DFT results

[r2SCAN+rVV10] monoclinic NpCa2Na3Se6 in C2/m: m_e*[100] = 1.4 m_0, conduction-band effective mass along b = 19 m_0, electron effective mass perpendicular to the ab plane = 32 m_0
[r2SCAN+rVV10] monoclinic C4H8N10O6 in P2_1/c: effective electron mass at 7° to the a* axis = 9.3 m_0, conduction-band effective mass at 7° from the c axis = 19 m_0, conduction-band effective mass along b = 22 m_0
[r2SCAN+rVV10] triclinic GaCsCl3 in P-1: effective electron mass along a direction 19° from [010] = 0.87 m_0, electron mass 20° off the ab-plane normal = 1.0 m_0, effective electron mass at 4° to the a* axis = 6.3 m_0
[r2SCAN] orthorhombic HfInAgS4 in Imma: conduction-band effective mass along b = 0.34 m_0, electron effective mass along the c axis = 0.42 m_0, m_e*[100] = 0.50 m_0
[r2SCAN+U] tetragonal Ti3Mn5Ca8O24 in P4/mmm: electron effective mass in the ab plane = 0.27 m_0
[r2SCAN] triclinic AgPdBF6 in P1: effective electron mass along a direction 5° from [010] = 5.8 m_0, effective electron mass at 12° to the a* axis = 30 m_0
[r2SCAN+U] double perovskite Sc2MnNiO6: conduction-band effective mass along b = 1.8 m_0, effective electron mass at 20° to the a* axis = 4.2 m_0, conduction-band effective mass at 20° from the c axis = 10 m_0
[r2SCAN] tetragonal ZrAg2CaF8 in I-4: electron effective mass in the ab plane = 0.61 m_0, electron effective mass along the c axis = 0.78 m_0